1. clean Cu(111), one impact of a neutral 25 eV Xe atom, normally incident on a substrate at 0 K, aimed 0.1 Å off the outermost copper atom, along a line 0.10 Å from top-layer copper and 1.36 Å from copper 2.1 Å beneath the top, depths from the outermost substrate atom, negative on the vacuum side: r²SCAN molecular dynamics (remark: one trajectory, not a mean) distance from the projectile to its nearest atom (at 64.8 fs) 2.22 Å, distance from the projectile to its nearest atom (at 105 fs) 2.66 Å, distance from the projectile to its nearest atom (at 236.6 fs) 2.99 Å, distance from the projectile to its nearest atom (at 356.1 fs) 3.92 Å, distance from the projectile to its nearest atom (at 430.3 fs) 3.63 Å, distance from the projectile to its nearest atom (at 538 fs) 4.46 Å
2. fluorinated monoclinic HfO2(-111), with 18.3 F per nm², one impact of a neutral 25 eV Kr atom, incident along the normal, on a line that passes 1.14 Å from F 1.0 Å above the top and 1.30 Å from Hf 0.5 Å below the top, slab at 0 K, depths below the host's highest atom, negative above it: r²SCAN molecular dynamics (remark: one trajectory, not a mean) distance from the projectile to its nearest atom (at 55.2 fs) 2.05 Å, distance from the projectile to its nearest atom (at 74.2 fs) 2.42 Å, distance from the projectile to its nearest atom (at 134.2 fs) 2.64 Å, distance from the projectile to its nearest atom (at 181.8 fs) 2.85 Å, distance from the projectile to its nearest atom (at 205.8 fs) 2.80 Å, distance from the projectile to its nearest atom (at 253.8 fs) 3.68 Å
3. Cl-passivated 2×1 Si(100) surface with each dimer atom capped by a single Cl, one impact of a neutral 50 eV Kr atom, perpendicular incidence, path 1.91 Å from one Si lying 1.2 Å below the top and 0.14 Å from a second Si lying 2.5 Å below the top, slab temperature 0 K, depths referenced to the highest host atom, positive downward: r²SCAN molecular dynamics (remark: one trajectory, not a mean) distance from the projectile to its nearest atom (at 38 fs) 2.81 Å, distance from the projectile to its nearest atom (at 44.3 fs) 2.41 Å, distance from the projectile to its nearest atom (at 58.2 fs) 1.63 Å, distance from the projectile to its nearest atom (at 117 fs) 3.09 Å, distance from the projectile to its nearest atom (at 316.2 fs) 2.75 Å, distance from the projectile to its nearest atom (at 583.2 fs) 2.51 Å
4. bare TiN(100) slab, one impact of a neutral 15 eV Ar atom, incident normally, aim point 0.1 Å from the uppermost atom, N, path passing top-level N at 0.10 Å and Ti 2.2 Å below the top at 0.10 Å, slab at 0 K, depth is distance below the host's highest atom, negative above it: r²SCAN molecular dynamics (remark: one trajectory, not a mean) distance from the projectile to its nearest atom (at 1.3 fs) 3.59 Å, distance from the projectile to its nearest atom (at 8.9 fs) 2.94 Å, distance from the projectile to its nearest atom (at 16.7 fs) 2.32 Å, distance from the projectile to its nearest atom (at 25.2 fs) 1.87 Å, distance from the projectile to its nearest atom (at 44.6 fs) 1.78 Å, distance from the projectile to its nearest atom (at 47.2 fs) 1.77 Å
5. a-SiO2 (free OH areal density 1.4 nm⁻²), one impact of a neutral 25 eV Kr atom, incidence ⊥ surface, O 0.34 Å off the incident axis at depth 0.6 Å, Si 1.46 Å off it at depth 1.2 Å, slab T = 0 K, depth from the top host atom (+ below, − above): r²SCAN molecular dynamics (remark: one trajectory, not a mean; a learned potential made the glass) distance from the projectile to its nearest atom (at 1.3 fs) 3.46 Å, distance from the projectile to its nearest atom (at 10.3 fs) 2.79 Å, distance from the projectile to its nearest atom (at 19.3 fs) 2.17 Å, distance from the projectile to its nearest atom (at 28.3 fs) 1.90 Å, distance from the projectile to its nearest atom (at 29.8 fs) 1.92 Å, distance from the projectile to its nearest atom (at 43.2 fs) 2.10 Å
6. self-standing graphene sheet, one impact of a neutral 50 eV Ar atom, impact at 75° to the surface normal on a slab at 0 K, incoming line at perpendicular distances of 1.77 and 1.39 Å from two uppermost C atoms, depth positive below the highest host atom and negative above: r²SCAN molecular dynamics (remark: one trajectory, not a mean) distance from the projectile to its nearest atom (at 25.9 fs) 2.60 Å, distance from the projectile to its nearest atom (at 30.1 fs) 2.51 Å, distance from the projectile to its nearest atom (at 50.7 fs) 2.07 Å, distance from the projectile to its nearest atom (at 69.2 fs) 2.30 Å, distance from the projectile to its nearest atom (at 91.2 fs) 3.10 Å, distance from the projectile to its nearest atom (at 113.1 fs) 3.77 Å
7. clean W(110), one impact of a neutral 25 eV Ne atom, normally incident, aimed 0.87 Å from a top-layer W atom and 0.84 Å from one 2.1 Å deep, substrate temperature 0 K, depths relative to the highest substrate atom, negative above it: r²SCAN molecular dynamics (remark: one trajectory, not a mean) distance from the projectile to its nearest atom (at 25.1 fs) 1.77 Å, distance from the projectile to its nearest atom (at 30.9 fs) 1.87 Å, distance from the projectile to its nearest atom (at 41.6 fs) 2.25 Å, distance from the projectile to its nearest atom (at 51.4 fs) 2.99 Å, distance from the projectile to its nearest atom (at 56.3 fs) 3.28 Å, distance from the projectile to its nearest atom (at 65.9 fs) 4.10 Å
8. amorphous Si3N4 bearing fluorine and NH in a rearranged geometry, one impact of a neutral 25 eV He atom, θ = 0°, impact point 0.1 Å from the uppermost Si atom, impact parameter 0.69 Å to an F at +0.6 Å and 0.10 Å to an Si at −0.8 Å relative to the top, Ts = 0 K, depth positive below the highest host atom, negative above: r²SCAN molecular dynamics (remark: one trajectory, not a mean; a learned potential made the glass) distance from the projectile to its nearest atom (at 0.4 fs) 2.82 Å, distance from the projectile to its nearest atom (at 2.2 fs) 2.20 Å, distance from the projectile to its nearest atom (at 4.1 fs) 1.60 Å, distance from the projectile to its nearest atom (at 6.1 fs) 1.09 Å, distance from the projectile to its nearest atom (at 7.1 fs) 1.00 Å, distance from the projectile to its nearest atom (at 8.7 fs) 1.19 Å